DFT results

Task: estimate the r²SCAN result for orthorhombic PtPdSi$_{2}$ in #26.
Answer: volume 15.0 Å³/atom

Q: What does WC give for Sb substituting for Al in AlN in Fm-3m (1 in 27)?
A: The theoretical widest gap near the Fermi level is 2.541 eV and the theoretical gap between filled and empty levels is 2.541 eV.
In experiments on undoped AlN (phase not stated), the band gap is 6.2 eV (298 K, second group's measurement, ±0.1 eV, optical absorption).

Q: What does HISS give for a monoclinic CaZr$_{5}$N$_{6}$(010) slab in #12 (4.9 Å thick) (remark: doubtful)?
A: The work function is 2.75 eV.

Task: estimate the PBEsol result for As substituting for S in Hg3STe2 in I-4m2 (1 in 5) (remark: doubtful).
Answer: net spin moment of the cell 0.479 μB and largest spin moment on one atom 0.069 μB

Task: estimate the MACE-MPA-0 (machine-learned potential) result for the (001) surface of LaNiCu2 in P-1 (12.0 Å film).
Answer: surface energy 0.79 J/m2

Task: estimate the HSE06 result for a monoclinic bismuth tantalate(010) slab in #8 (7.9 Å thick).
Answer: surface energy 0.48 J/m2

Task: estimate the HSE06 result for CsVMo2O8 in P-3m1.
Answer: largest spin moment on one atom 1.792 μB

Task: estimate the HSE06 result for monoclinic Ag$_{2}$In$_{2}$S$_{3}$Te in #5.
Answer: energy of formation -0.51 eV/atom

Q: What does r²SCAN give for O-site As in infinite-layer SrCuO$_{2}$ (substitution level 1/16)?
A: The density of states within about 0.4 eV of the Fermi level is 0.191 states/eV per atom.

Task: estimate the MACE-MPA-0 (machine-learned potential) result for Ba-site Sr (9-fold site) in tetragonal Ba$_{3}$Hf$_{2}$O$_{7}$ in #139 (substitution level 1/6).
Answer: substitution energy -0.03 eV

Q: What does HSE06 give for tetragonal La$_{2}$Zn$_{2}$AsSbO$_{2}$ in #99 (remark: doubtful: it includes the strain energy of another functional's geometry)?
A: The energy of formation is -1.94 eV/atom.

Task: estimate the HSE06 result for a monoclinic Pb$_{3}$SnSe$_{4}$(010) slab in #12 (4.3 Å thick).
Answer: theoretical smallest direct gap 2.059 eV

Task: estimate the r²SCAN result for a tetragonal Pd$_{2}$Te(001) slab in #139 (12.3 Å thick).
Answer: surface energy 1.14 J/m2

Task: estimate the r²SCAN result for In-site Cd (next to 3 Ag and 9 In) in trigonal Ag$_{3}$In$_{4}$Sn in #156 (substitution level 1/16) (remark: doubtful).
Answer: density of states within about 0.4 eV of the Fermi level 0.351 states/eV per atom

Task: estimate the MS0 result for a monoclinic K$_{2}$TiBr$_{4}$I$_{2}$(001) slab in #12 (18.7 Å thick) (remark: doubtful: it includes the strain energy of another functional's geometry).
Answer: surface energy 0.06 J/m2

Task: estimate the optB88-vdW result for MAX-phase V$_{2}$GaC.
Answer: density of states within about 0.4 eV of the Fermi level 0.593 states/eV per atom